{"compound": "α-cristobalite SiO2(101) with 4.9 NH2 per nm²", "system": "etch step (*O)SiF3 + HF(g) + H2O(g) → *OH + H2O(g) + SiF4(g) (HF breaking the last Si-O back bond, with H2O as the proton's relay; once the site has reacted with 2 HF), 1.63 nm² cell", "method": "rev-vdW-DF2//r2SCAN+rVV10", "remark": "not checked against measurements; the surface is metastable, as it has a lower form", "reaction energy from separated reactants to separated products [eV]": 0.08, "E(separated products) − E(separated reactants) at the best site found [eV]": -0.08, "energy of reaction from infinitely separated reactants to surface-bound products prior to desorption [eV]": -0.72}
{"compound": "AB-type thermal ALD of Rh on the Rh(100) surface (A = Rh(hfac)(CO)2, B = HCOOH)", "system": "doses: 10 Pa for 2 s then 100 Pa for 10 s, with 5 s purges, hfac: hexafluoroacetylacetonate", "method": "a mean-field microkinetic model on RPBE//rev-vdW-DF2 (worse than guessing on published processes)", "remark": "this model missed its lab check; the model has no sink for the precursor's carbon, so any that stays limits growth; no growth of Rh, with solid C favoured; that may be false, as this functional puts deposition too far uphill; not yet steady", "net areal density of Rh atoms added per cycle at 400 °C [atoms/nm²]": 0.00}